Computed values

[r²SCAN+rVV10] LiUF5 (space group I41/a): calculated density = 6.38 g/cm3, ΔE vs. competing phases = -32 meV per atom, atomisation energy per atom = 5.54 eV per atom
[r²SCAN+rVV10] YHg (space group Pm-3m): rigidity modulus = 32 GPa, E = 85 GPa
[DFT-r2SCAN] Ca3Cu4 (space group Immm): formation energy per atom = -0.09 eV per atom
[DFT-r2SCAN] Ni3Ir (space group I4/mmm): calculated density = 13.19 g/cm3, ΔE vs. competing phases = 24 meV per atom, atomisation energy per atom = 5.26 eV per atom, D(EF) = 1.12 per eV per atom
[DFT-PBEsol] hcp Cd (space group P63/mmc): formation energy per atom = 0.00 eV per atom [expt.: Cd (α): formation enthalpy -0.14 kcal/mol, or -0.00607 eV/atom (298 K, relative to gamma Cd)]
[DFT-r2SCAN] ε-Ag3Sn(0 0 1) slab: work function = 4.35 eV
[DFT-r2SCAN] Hf3In5 (space group Cmmm): calculated bandgap energy = 0.00 eV
[r²SCAN+rVV10] layered α-LiAlO2: calculated density = 3.45 g/cm3, ΔE vs. competing phases = -89 meV per atom, atomisation energy per atom = 5.78 eV per atom [expt.: density 3.41 g/cm³ (α)]
[r²SCAN+rVV10] HoTe3 (space group Cmcm): formation energy per atom = -1.06 eV per atom
[r²SCAN+U] Sr3Fe2(SeO3)6 (space group R-3c): B0 = 53 GPa
[DFT-HSE06] ZnIn2GeN4 (space group I-42m): HSE06 conduction-band complexity factor = 0.9, me* (HSE06, lightest direction) = 0.14 m_0, me* (HSE06, heaviest direction) = 0.15 m_0, smallest HSE06-calculated vertical energy difference between the electron band and the next band near the CB edge = 2.78 eV, assured n-type complexity factor calculated with the HSE06 hybrid functional = 0.9, assured conduction-band density of states effective mass at the HSE06 level = 0.14 m_0
[r²SCAN+DMFT at 1200 K with a fixed double counting] NbMnB3 (space group Cmcm), double counting: fixed, kelvin: 1200: minimum of the magnetic-ion character at the VBM and at the CBM (DMFT, 0 if gapless or if the gap is set by a wide band) = 0.00 %
[DFT-r2SCAN] La2Ir2Cu (space group Immm): calculated density = 11.27 g/cm3, ΔE vs. competing phases = 32 meV per atom, atomisation energy per atom = 5.82 eV per atom, D(EF) = 0.56 per eV per atom
[r²SCAN+U, scaled to measurement] Na6MgZr3Si2O8(PO4)4 (space group P1): Eem(Mn²⁺) from r²SCAN+U = 2.00 eV
[DFT-r2SCAN] YPt2Zn3 (space group P6/mmm), neutral Zn vacancy, Zn-rich: E_form = 1.39 eV
[DFT-r2SCAN] ScZnAl2 (space group P4/mmm): calculated density = 4.07 g/cm3, ΔE vs. competing phases = 3 meV per atom, atomisation energy per atom = 3.62 eV per atom, D(EF) = 0.29 per eV per atom
[DFT-r2SCAN] CaGa4O7 (space group C2/c): calculated density = 4.41 g/cm3, ΔE vs. competing phases = -2 meV per atom, atomisation energy per atom = 5.08 eV per atom
[r²SCAN+DMFT at 600 K] Ti2NbO6 (space group P-31m), double counting: following, kelvin: 600: minimum of the magnetic-ion character at the VBM and at the CBM (DMFT, 0 if gapless or if the gap is set by a wide band) = 0.00 %
[r²SCAN+rVV10] TlSc3N2 (space group P63/mmc): B0 = 134 GPa
[DFT-r2SCAN] RbMnO2 (space group P-1): magnetic moment per atom = 0.00 μ_B/atom
[revTPSS] BaMg8Al4 (space group I4/mmm): magnetic moment per atom = 0.00 μ_B/atom
[DFT-r2SCAN] Ti4Co4Ge7 (space group I4/mmm): mean atomic volume = 13.7 Å^3/atom
[DFT-r2SCAN] Ba8AgZn7(CO3)8F16 (space group P-6): formation energy per atom = -2.51 eV per atom
[r²SCAN, against HSE06's band edges] Sc3IrO6 (space group R-3), O vacancy: oxygen vacancy donor level below the conduction band minimum = 3.20 eV